{"compound": "[Cr(H₂PO₄)(H₂O)₅]2+ in water", "system": "octahedral, quartet, ligand bound by 1 phosphoryl O, protonated at phosphoryl O ×2; ligand, in any protonation state: phosphate", "method": "B3LYP-D4/C-PCM with no outer waters", "bond length from Cr to the ligand's phosphoryl O [Å]": 1.921, "length of the shortest Cr–OH₂ bond [Å]": 2.000, "longest Cr–O(H2O) bond [Å]": 2.021}